{"formula": "Si–Ge bond cleavage in Si(GeH3)(SiH3)(OH)-GeH3 (a cluster model of SiGe) by HF2⁻ in aqueous solution", "case": "3 further explicit waters, etchant at 1 mol/L, associative path", "xc": "ωB97M-V/SMD//B3LYP-D4", "remark": "this method missed its lab check; in ωB97M-V/SMD it lies below a neighboring minimum, so is no barrier from that side", "Gibbs energy ΔG of transition state 3 (hydrogen transfer step) with respect to infinitely separated reactants at 25 °C [kJ mol⁻¹]": 34.6}
{"formula": "aqueous cleavage of the Si-O bond of Si(OH)2-O in the ring Si(OH)2O(SiH2O)3 (a cluster model of SiO2) by HF with HCl", "case": "3 further explicit waters, etchant at 1 mol/L, its parts already together, associative path", "xc": "ωB97M-V/C-PCM//B3LYP-D4", "remark": "this method missed its lab check; in ωB97M-V/SMD it lies below a neighboring minimum, so is no barrier from that side", "Gibbs energy ΔG of transition state 3 (hydrogen transfer step) with respect to infinitely separated reactants at 25 °C [kJ mol⁻¹]": 40.2, "G(TS4) − G(separated reactants) for Si-O cleavage at 25 °C [kJ mol⁻¹]": 40.0}